Calculated properties

formula & symmetry & method & Re(ε) at 633 nm & optical dielectric constant (imaginary part, 633 nm) \\
\hline
monoclinic Mg$_2$IrZn$_2$ & C2/c & r2SCAN meta-GGA & -2.9 & 17 \\
orthorhombic ordered Mg$_{0.5}$Zn$_{0.5}$ & Cmcm & r2SCAN meta-GGA & -26 & 32 \\
tetragonal LaNi$_2$Zn$_2$ & I4/mmm & r2SCAN meta-GGA & -4.0 & 22 \\
MgZr2Au & P4mm & r2SCAN meta-GGA & -6.9 & 26 \\
La2CuZn & Fm-3m & r2SCAN meta-GGA & -2.1 & 19 \\
hexagonal NaCdBi & P6$_3$mc & r2SCAN+rVV10 & 17 & 20 \\
BaMg3Ga2 & C2/m & r2SCAN meta-GGA & -1.9 & 21 \\
monoclinic Ca$_3$Pd$_2$Ge$_4$ & C2/m & r2SCAN meta-GGA & 0.24 & 14 \\
rhombohedral Ba$_2$Sr$_2$Zn$_3$ & R$\bar{3}$m & r2SCAN meta-GGA & -4.0 & 9.5 \\
orthorhombic SrAg$_4$Si$_2$ & Cmmm & r2SCAN meta-GGA & -4.2 & 10 \\
orthorhombic Ag$_3$Au$_2$Zn$_2$ & Immm & r2SCAN meta-GGA & -16 & 9.4 \\
Na2AuSb2 & C2/m & r2SCAN+rVV10 & 9.6 & 11 \\
tetragonal CeFeSiN & P4/nmm & r2SCAN meta-GGA & 5.4 & 16 \\
orthorhombic LaMg$_2$GaN & Cmcm & r2SCAN meta-GGA & 1.8 & 14 \\
cubic Mn$_3$Sn & Fm$\bar{3}$m & r2SCAN meta-GGA & 2.9 & 13 \\
orthorhombic ScIrAl$_2$ & Cmcm & r2SCAN meta-GGA & -2.8 & 17 \\
tetragonal ScNbRu$_2$ & P4/mmm & r2SCAN meta-GGA & 17 & 36 \\
tetragonal Cu$_2$ZnInSe$_4$ & I$\bar{4}$2m & r2SCAN meta-GGA & 4.6 & 0.86 \\
tetragonal Ba$_2$Au$_3$Sn$_4$Ge & P$\bar{4}$m2 & r2SCAN meta-GGA & -1.3 & 18 \\
monoclinic Y$_3$Pd$_4$Zn$_7$ & C2/m & r2SCAN meta-GGA & -12 & 16 \\
ZrCu4Al8 & I4/mmm & r2SCAN meta-GGA & -2.0 & 30 \\
hexagonal ScTa$_4$S$_8$ & P6$_3$/mmc & r2SCAN meta-GGA & 12 & 8.7 \\
Pd8CuAl2 & C2/m & r2SCAN meta-GGA & -8.4 & 18 \\
rhombohedral Ti$_2$Au$_3$Zn$_3$ & R3m & r2SCAN meta-GGA & 1.5 & 12 \\
cubic MgWRu$_2$ & Fm$\bar{3}$m & r2SCAN meta-GGA & 26 & 33 \\
tetragonal LaPt$_2$GaAl & P4/nmm & r2SCAN meta-GGA & -7.1 & 13 \\
Zr2S3 & P21/m & r2SCAN meta-GGA & 0.47 & 3.4 \\
monoclinic YPtSi$_3$ & P2/m & r2SCAN meta-GGA & 5.6 & 16 \\
Nb6Ru5Pt & C2/m & r2SCAN meta-GGA & 5.0 & 40 \\
rhombohedral AgZr$_4$Se$_8$ & R$\bar{3}$m & r2SCAN+rVV10 & 11 & 12 \\
TbFe2Ge2 & I4/mmm & r2SCAN meta-GGA & -0.76 & 16 \\
monoclinic NiB$_4$ & Cm & r2SCAN meta-GGA & 6.0 & 10 \\